First-principles data

Q: What does r2SCAN+rVV10 give for the mercury zinc nickel telluride Hg8Zn3NiTe12 (space group P1)?
A: The enthalpy of formation is -0.23 eV per atom.

Q: What does r2SCAN meta-GGA give for SnV4O12 (space group C2)?
A: The enthalpy of formation is -2.33 eV per atom.

Task: estimate the r2SCAN meta-GGA result for YbB12 (space group Fm-3m).
Answer: enthalpy of formation -0.23 eV per atom

Task: estimate the r2SCAN meta-GGA result for the barium lanthanum magnesium oxide BaLa2MgO5 (space group I4/mcm).
Answer: enthalpy of formation -3.30 eV per atom